Calculated properties

We ran PET-OMAD-S (machine-learned potential) on ordered CsSn$_{2}$Cl$_{2.5}$Br$_{2.5}$ (Cm, monoclinic) and found that its shear modulus (Hill average) is 7.48 GPa, its Young's modulus (Hill average) is 18.77 GPa, its Poisson's ratio (Hill average) is 0.254, its longitudinal speed of sound in a polycrystal is 2.282 km/s, its transverse speed of sound in a polycrystal is 1.310 km/s and its elastic Debye temperature is 137.4 K.

In the lab, CuSbS2 (Pnma) shows a band gap of 1.5 eV (direct, p-type). We ran DFT-PBEsol on CuSbS2 (Pnma) (+1% uniaxial strain along [001]) and found that its computed band gap is 0.67 eV.

When FeCo2Ni (P-6m2) is calculated with revPBE (remark: doubtful: it includes the strain energy of another functional's geometry), the formation energy is 0.07 eV per atom.

When Cs$_{6}$CoZnCl$_{10}$ (I$\bar{4}$2m, tetragonal) is calculated with revPBE, the largest spin moment on one atom is 2.431 μB.

When SnPtCo$_{2}$O$_{4}$ (C2/m, monoclinic) ((001)-plane biaxial strain: +0.8%) is calculated with DFT-PBEsol (remark: doubtful), the energy relative to the unstrained cell is 1.369 meV/atom.

We ran DFT-PBEsol on ordered ZnTe$_{0.75}$S$_{0.25}$ (Cm, monoclinic) (46% unlike-species pairs, P1 ordering) and found that its formation energy is -0.47 eV per atom.

When ordered In$_{0.75}$Al$_{0.25}$As (Pmmm, orthorhombic) (in the In$_{3}$AlSb$_{4}$ lattice) is calculated with DFT (LDA), the density of states within about 0.2 eV of the Fermi level is 0.413 states/eV per atom.

We ran DFT-PBE on lanthanum orthoantimonate (LaSbO$_{4}$) (Cmc2$_{1}$, orthorhombic) (remark: doubtful) and found that its hole mass (harmonic mean over directions) is 2.931 m_e.